First-principles data

trigonal Mg2HgZnSe4 (P3m1, #156) by r2SCAN => theoretical band gap Eg 1.07 eV
tetragonal RbKCaH4 (I4mm, #107) by PBEsol+D3(BJ) => theoretical band gap Eg 3.18 eV
trigonal Zn2SSe (P3m1, #156), 2 GPa by EV93 => theoretical band gap Eg 2.30 eV
monoclinic MgV2O6 (C2/m, #12) by PBEsol => min. optical phonon freq. at Γ (imag. as negative) 90.99 cm⁻¹
tetragonal CrCoPd2 (P4/mmm, #123) by MACE-MPA-0 (machine-learned potential) => min. optical phonon freq. at Γ (imag. as negative) 111.2 cm⁻¹
tetragonal Mo4PdSi5 (P4/mmm, #123) by r2SCAN => V/N 13.9 Å³ per atom
trigonal In3GaAl2P6 (P3m1, #156) by PBEsol => CBM effective mass 0.13 m₀
rhombohedral BaCaSbBr (R-3m, #166) by LDA (remark: doubtful) => direction-averaged hole mass mh (harmonic mean) 1.537 m₀
tetragonal TiPt6Pd (P4/mmm, #123), 10 GPa by LDA => average DOS within approximately ±0.2 eV of the Fermi level 0.862 states/eV per atom
BaMgBiH (P3m1) by LAK => CBM effective mass 0.24 m₀
tetragonal VPd2Zn (P4/mmm, #123), constrained to the VNi2Zn lattice by PET-OMat-S (machine-learned potential) => min. optical phonon freq. at Γ (imag. as negative) 144.0 cm⁻¹
zincblende BeS, ε_biax = -1% in the (110) plane by PET-MAD-S 1.6 (machine-learned potential) => V/N 14.2 Å³ per atom
LiCo2GaO4 (I-42m) by HSE06 => V/N 11.4 Å³ per atom
tetragonal NbZn2Ga (P4/mmm, #123), -0.75% [100] uniaxial strain by PBEsol => min. optical phonon freq. at Γ (imag. as negative) 149.2 cm⁻¹
trigonal Ge3C (P-3m1, #164) by HSE12s => average DOS within approximately ±0.2 eV of the Fermi level 0.118 states/eV per atom, polycrystalline shear modulus in the Voigt-Reuss-Hill approximation 68.39 GPa, E_VRH 167.9 GPa, elastic stiffness c11 177.8 GPa, elastic stiffness c12 59.54 GPa, elastic stiffness c13 44.64 GPa
cubic RhAsSe (P2_13, #198) by PBEsol => min. optical phonon freq. at Γ (imag. as negative) 122.8 cm⁻¹, mean electronic dielectric constant ε∞ 21.16, static refractive index n(0) averaged over directions 4.600, birefringence n∥ − n⊥ relative to the optic axis 0.000
orthorhombic Ta2NbWRu2 (Cmmm, #65) by r2SCAN+SOC => V/N 16.1 Å³ per atom
monoclinic Ga4BrCl3 (Cm, #8) by rVV10 => ρ_calc 3.567 g/cc, mean distance to the closest neighbouring atom 2.481 Å, a-axis length 7.633 Å, length of lattice vector b 9.561 Å, length of lattice vector c 6.240 Å, conventional unit cell angle β 108.0 deg
V2Ir3Al (P4/mmm) by PBEsol => compression modulus 279 GPa
orthorhombic La2Au3Ag (Pmm2, #25) by MACE-MPA-0 (machine-learned potential) => polycrystalline shear modulus in the Voigt-Reuss-Hill approximation 11.11 GPa, E_VRH 31.53 GPa, Poisson's ratio (Hill) 0.419, polycrystalline P-wave velocity 2.703 km/s, speed of sound (shear waves, polycrystal) 1.008 km/s, θD^el 116.9 K
trigonal In5GaP6 (P31m, #157) by AK13 => direction-averaged hole mass mh (harmonic mean) 0.333 m₀
CaMnF6 (R-3), -4.5% uniaxial strain along [0001] by HISS (remark: without LO-TO splitting) => top zone-centre optical mode 682 cm⁻¹
cubic Ti2WCu (Fm-3m, #225) by PBEsol => compression modulus 176 GPa
Ti3S2Se4 (P-3m1), on the lattice of Ge3S2Se4 by LDA (VWN) => theoretical band gap Eg 0.00 eV
trigonal In2Ga2N3As (P3m1, #156) by HSE06 => V/N 16.0 Å³ per atom
tetragonal Na2CdGeSe4 (I-42m, #121) by PBEsol+D3 => theoretical min. direct gap 1.343 eV
TeS2 (R-3m), -3% biaxial strain in the (0001) plane by LDA => strain energy per atom 15.82 meV/atom, average of the two in-plane principal stresses (tension taken as positive) -3.768 GPa
monoclinic LaYTl2S4 (P2/m, #10), +2.4% (001) biaxial strain, out-of-plane dimension fixed by DSH => theoretical band gap Eg 2.68 eV
orthorhombic Mo3Cr (Immm, #71) by HSE06 => V/N 14.4 Å³ per atom
monoclinic Ga2Al3Sb5 (C2, #5) by PBEsol (remark: without LO-TO splitting) => top zone-centre optical mode 311 cm⁻¹
rhombohedral In2Sc2AlN5 (R3m, #160), constrained to the Y2Sc2AlN5 lattice by PBEsol => min. optical phonon freq. at Γ (imag. as negative) 80.05 cm⁻¹
orthorhombic HfIrCu (Cmcm, #63), ε_biax = -0.8% in the (010) plane by PBEsol => V/N 15.7 Å³ per atom